Computed values

gallium zinc oxide (amorphous, 1 Ga per 2 Zn), Zn atom (bonded to 4 O; 3.80 Å from the defect) at an O vacancy holding two H (charge +2; as one H on metal and a hydroxyl; the missing O was bonded to 1 Ga and 3 Zn; nearest metals Ga at 1.7 Å, Zn at 2.3 Å, Zn at 2.8 Å, Zn at 3.0 Å and Zn at 3.4 Å) | r2SCAN (remark: such values missed their lab check; a learned potential made the glass) | ⁶⁷Zn quadrupole coupling C_Q (eQV_zz/h): -17.4 MHz | quadrupole asymmetry parameter η: 0.69